Task: estimate the DFT (PBE) result for titanium monosilicide (Cmmm).
Answer: density of states within about 0.2 eV of the Fermi level 0.549 states/eV per atom